near-interface V_O, amorphous HfO₂ on 1L WSe₂, interface 1, depth 5.2 Å into a-HfO₂, 4 hafnium neighbors | HISS (remark: one site in one model; a nearby site is lower; a lower state of another sort isn't counted; a lower structure may be missing; the same calculation in HSE06 missed its lab check) | transition level above valence band of monolayer WSe2 (+2/0) 1.33 eV
near-interface V_O, amorphous Al₂O₃ on 1L WSe₂, interface 2, depth 5.5 Å into a-Al₂O₃, 3 aluminum neighbors | HSE06+D3(BJ) (remark: one site in one model; includes a wider rearrangement of the stack; an unsure charge correction; a lower structure may be missing; this method missed its lab check) | transition level above valence band of monolayer WSe2 (+2/0) 1.43 eV | transition level below conduction band of monolayer WSe2 (+2/0) 0.32 eV | transition level above valence band of amorphous Al2O3 (+2/0) 3.74 eV | transition level below conduction band of amorphous Al2O3 (+2/0) 1.70 eV